Simulation summary

formula & space group & system & functional & remark & result \\
\hline
Al(CH₃)₂F adsorbate on Al₃Ta(110), Al-terminated & - & - & rev-vdW-DF2 & this method missed its lab check & adsorption energy E_ads (negative = bound) -1.55 eV; E_form using solid Al and CH₄, HF and H₂ gases as references -1.65 eV \\
reactant complex of the gas-phase abstraction Hf(N(CH3)2)4 + H → Hf(CH3NCH2)(N(CH3)2)3 + H2 & - & doublet & ωB97M-V//ωB97X-D3(BJ) & not checked against measurements & H(298 K) − ΣH(free reactants, 298 K) -37.9 kJ/mol \\
isolated Mo adatom on Cu(111) with 25% Sn in the top layer & - & - & r2SCAN+rVV10 & this method missed its lab check on metal adatoms; functionals disagree on its spin; the added element's arrangement is assumed & energy of adsorption from the free atom (negative for stable adsorption) -2.712 eV \\
a-InGaZnO (In:Ga:Zn = 1:3:2) & - & interstitial H (charge 0; as H on metal; nearest metals Zn at 1.8 Å, Ga at 1.9 Å, Ga at 2.8 Å, Ga at 2.8 Å and Zn at 3.1 Å) & HSE06 on r2SCAN geometries & not checked against measurements; a learned potential made the glass; this form is never the stable one in HSE06 & square root of the second central moment of the full EPR spectrum due to In, Ga and H hyperfine interactions 18.1 mT; rms width of the whole ESR spectrum from In, Ga and H hyperfine coupling with the dominant nucleus omitted 10.0 mT; participation ratio P of the spin distribution (~170-atom cell, whole cell = 1) 0.031 \\
4H-SiC & - & Si vacancy defect paired with a Ti-on-Si substitution, 4H polytype, charge -2, spin 1, on the hexagonal site of Si and the quasi-cubic site of Si, about Cs symmetry, nucleus: Si with 4 C at 1.83 to 1.91 Å, 1.83 Å from the atom with the most spin, mean of 2 alike, the 2nd highest in isotropic coupling's size of 3 such & DD-PBE0 on HSE06 geometries & - & site spin magnetisation (Voronoi-cell integration) 0.009 electrons \\
gaseous HfCl2(OEt) & - & name: dichloro(ethoxo)hafnium & ωB97X-D3(BJ) & - & zero-point vibrational energy 1.977 eV \\
interstitial chlorine in amorphous indium gallium zinc oxide (In:Ga:Zn = 1:1:4) & - & at a site where it rests at charge -1 as a chloride ion, with Cl bonded to Zn at 2.49 Å, Zn at 2.59 Å, Zn at 2.60 Å, Fermi level at the conduction band minimum, against ½Cl2 & r2SCAN meta-GGA & a learned potential made the glass; not checked against measurements; one site in one model & ΔEf (charge -1) -0.98 eV \\
P42/nmc HfO₂ containing 3.12 cation% Y, 3.12 cation% Sc and compensating vacancies on 1.56% of O sites & - & stress-free, one quasi-random Hf30YScO63 cell & r2SCAN+rVV10 & the tetragonal cell is distorted, and is tetragonal only on average & Y effective coordination number 7.6; average length of bonds to Y 2.317 Å; Hf effective coordination number 6.6; average length of bonds to Hf 2.134 Å; Sc effective coordination number 5.6; average length of bonds to Sc 2.116 Å \\
C54 TiSi₂ with Al substituted on Ti sites at the (113) twin boundary & - & one solute atom per 0.72 nm², with a the shortest axis and c the longest & DFT (PBEsol) & not checked against measurements & E_seg at the most stable segregation site, relative to a substitutional site in bulk TiSi₂ (negative if bound) -1.33 eV \\
3C-SiC (F-43m) with Ga on 1.56% of the Si sites (7.6×10²⁰ cm⁻³) & - & periodic array of neutral dopants, at the undoped r2SCAN lattice, no spin-orbit coupling & LAK on r2SCAN geometries & not checked against measurements & band velocity at EF normalised to the undoped value after correction for band folding by the dopant array 0.86; unfolded spectral weight at the Fermi level 73 %; site-projected band weight on Ga (Fermi surface) 5.3 %; host band weight on the substitution site before doping (at the Fermi surface) 0.4 % \\
tetragonal CaGaN & P4/nmm, no. 129 & r2SCAN structure & r2SCAN + spin-orbit coupling & - & G/A (ballistic) across (001) 0.132 ×10¹⁵ S/m²; G/A (ballistic) across (100) 0.349 ×10¹⁵ S/m²; G/A (ballistic) across (110) 0.363 ×10¹⁵ S/m²; G/A (ballistic) across (101) 0.318 ×10¹⁵ S/m²; G/A (ballistic) across (111) 0.347 ×10¹⁵ S/m² \\
clean surface of Al₂O₃ in the amorphous phase & - & surface Al atom (bonded to 3 O, and to C of the adsorbate; 0.2 Å below the adsorbate-free surface's top heavy atom) beside reacted AlMe2Cl (split into C2H6Al (on Al and O) and Cl (on Al)), coverage 0.90 per nm² & HSE06 ΔSCF on r2SCAN+rVV10 geometries & its lab check passed, but had no case like this; one small patch, and a learned potential made the glass; its calibration, in a metal, may not carry over; other products may be lower & BE(Al 2p3/2) relative to E_vac of the surface prior to adsorption (single-line experimental calibration) 80.30 eV \\
β-Si₃N₄(0001) with 6.0 OH/nm² and 6.0 NH/nm² & - & reaction Mo(cht)(CO)3 → Mo(cht)(CO)2* + CO (Mo(cht)(CO)3 = tricarbonyl(cycloheptatriene)molybdenum), 1.50 nm² cell & rev-vdW-DF2//r2SCAN+rVV10 & r2SCAN+rVV10 missed its lab check on barriers; a higher saddle may lie on the way; the slab has a lower form & activation barrier relative to the adsorbed state 1.55 eV; ETS relative to the separated reactants 0.89 eV \\
aqueous conversion of [Cd(C3H4N2)(H2O)5]²⁺ (octahedral, singlet, ligand bound by 1 ring N, protonated at ring N) to [Cd(C3H4N2)(H2O)4]²⁺ (trigonal bipyramidal, singlet, ligand bound by 1 ring N, protonated at ring N) & - & balanced by liquid water; ligand, in any protonation state: imidazole & ωB97M-V/SMD//B3LYP-D4 with no outer waters & not checked against measurements & standard Gibbs free energy change at 25 °C 12.0 kJ/mol \\
monoclinic InGaZnO₄ & P2/m, no. 10 & Nb-on-Ga substitution, with its cations ordered, in its lowest form at each charge & HSE06 hybrid DFT & not checked against measurements & hydrostatic strain-induced shift in formation energy for charge state q = +2 at ΔV/V = -1.5%, with EF at the valence band maximum 199 meV; hydrostatic strain-induced shift in formation energy for charge state q = +2 at ΔV/V = +1.5%, with EF at the valence band maximum -192 meV; change in defect formation energy at -2% biaxial strain in the (001) plane for charge state +2, with the Fermi level at the VBM -179 meV; change in defect formation energy at +2% biaxial strain in the (001) plane for charge state +2, with the Fermi level at the VBM 192 meV; formation energy relative to the unstrained crystal at -1% strain under [100] uniaxial stress, charge +2, Fermi energy at the valence band edge -16 meV; formation energy relative to the unstrained crystal at +1% strain under [100] uniaxial stress, charge +2, Fermi energy at the valence band edge 13 meV \\
shorted FeCAP made of (001)-oriented Pca21 HfO₂ and Ru(0001) electrodes & - & 8 cation planes thick, hcp Ru strained to fit the film, abrupt single-domain model, polarization counted from cubic fluorite & LDA on r2SCAN+rVV10 geometries & the same calculation in HSE06 missed its lab check; the electrode is strained by up to 6.4% & n-type Schottky barrier with polarisation pointing away from the interface 2.09 eV; n-type SBH (polarization into the interface) 2.28 eV; EF − EV at the interface that the polarisation points away from 2.24 eV; hole injection barrier at the electrode to which the polarization points 2.05 eV \\
monoclinic Ga₂O₃ (β phase, C2/m) with a substitutional Ti density of 9.5×10²⁰/cm³ (2.5% of the Ga lattice sites) & - & periodic array of neutral dopants, site beside 6 O, at the undoped r2SCAN lattice, no spin-orbit coupling & TASK on r2SCAN geometries & not checked against measurements & mean energy of the lowest minority-spin Ti d level in the conduction band (above the valence band edge) 6.04 eV; bottom of the lowest minority-spin Ti d level in the conduction band (above the valence band edge) 5.79 eV; top of the lowest minority-spin Ti d level in the conduction band (above the valence band edge) 6.14 eV; filling of the lowest minority-spin Ti d level in the conduction band 0.0 %; share on Ti of the lowest minority-spin Ti d level in the conduction band 77 % \\
the gas-phase reaction C6H5NH2 + Si(NH2)(OSiH3)3 → NH3 + Si(OSiH3)3(NHC6H5) & - & second reactant: a molecular model of an amino group on oxide; surface modeled: silicon oxynitride & transition-state theory with Eckart tunneling on r2SCAN-D4//ωB97X-D3(BJ) & not checked against measurements & log10 of the high-pressure-limit rate constant (cm³ molecule⁻¹ s⁻¹) at 100 °C -32.5; log10 of the high-pressure-limit rate constant (cm³ molecule⁻¹ s⁻¹) at 200 °C -29.5; log10 of the high-pressure-limit rate constant (cm³ molecule⁻¹ s⁻¹) at 300 °C -27.5; log10 of the high-pressure-limit rate constant (cm³ molecule⁻¹ s⁻¹) at 400 °C -26.1 \\
zinc-blende InAs & F4̄3m, no. 216 & Y-on-In substitution, neutral, 1e20 defects/cm³ & r2SCAN + T-matrix and Boltzmann transport & this method missed its lab check; the host's gap nearly or wholly closes in this functional & lattice thermal conductivity at 300 K with defect scattering from the mass difference only 23.2 W/m-K; phonon thermal conductivity at 300 K with defect-induced force-constant changes but no mass difference 13.6 W/m-K \\
the gas-phase reaction LaCp2(SiH3) → LaCp2 + SiH3 & - & - & a collision-limit estimate on ωB97M(2)//PBE0-D3(BJ) & not checked against measurements & upper-limit estimate of log10(k∞ / s⁻¹) at T = 200 °C -10.8; upper-limit estimate of log10(k∞ / s⁻¹) at T = 300 °C -6.0; upper-limit estimate of log10(k∞ / s⁻¹) at T = 400 °C -2.6 \\
bare TiN(100) & - & reaction phenol → C6H5O* + H* (by C-H scission, with the H going to the surface's N), 1.16 nm² cell & r2SCAN+rVV10 & not checked against measurements & adsorbed-product state energy with respect to the isolated reactants -0.02 eV \\
CCCHCHCCHO* dissociation to CCCHCHCCO* + H* at the (111) surface of molybdenum & - & - & harmonic transition-state theory on optB88-vdW//rev-vdW-DF2 & the same calculation in rev-vdW-DF2 missed its lab check on barriers & 200 °C forward rate constant, log10(k/s⁻¹) 9.5; 300 °C forward rate constant, log10(k/s⁻¹) 10.2; 400 °C forward rate constant, log10(k/s⁻¹) 10.6; log10 of the reverse rate constant in s⁻¹ at 300 °C, per site at unit coverages 4.6 \\
a-InGaZnO (In:Ga:Zn = 5:1:3) & - & O atom (bonded to 3 In and 1 Zn; 3.09 Å from the defect) at an O vacancy holding two H (charge 0; as two H on metals; the missing O was bonded to 3 In and 1 Zn; nearest metals In at 2.0 Å, In at 2.5 Å, Zn at 2.5 Å, In at 2.7 Å and In at 2.8 Å) & HSE06 on r2SCAN geometries & such values missed their lab check; a learned potential made the glass; includes a lasting rearrangement of the glass & electric quadrupole coupling constant C_Q of the O-17 nucleus 1.16 MHz \\
F-43m InP containing 7.3×10²⁰ cm⁻³ of Si_P defects (3.7% of P sites) & - & periodic array of neutral dopants, at the undoped r2SCAN+rVV10 lattice, no spin-orbit coupling & LAK on r2SCAN geometries & not checked against measurements & rigid-band EV − EF of the undoped host at the same hole density 0.185 eV; N(EF) of the undoped host with rigid bands at the same hole concentration 6e+21 per eV per cm³ \\